Calculated properties

When the reaction Ru(C2H5)Cp(CO)2(g) + 5 NH3(g) → Ru(s) + C2H4(g) + 5 HCN(g) + 2 CO(g) + 8 H2(g) is calculated with ωB97M-V with measured sublimation enthalpies (remark: this method missed its lab check), the reaction enthalpy at 298 K is 9.96 eV.
When the reaction AlH3(N(CH3)3)(g) + MoO2Br2(g) → Mo(s) + 1/2 AlBr3(g) + 1/2 AlBr(g) + HCN(g) + 2 CO(g) + 11/2 H2(g) is calculated with ωB97M-V with measured sublimation enthalpies (remark: this method missed its lab check), the reaction enthalpy at 298 K is 2.29 eV.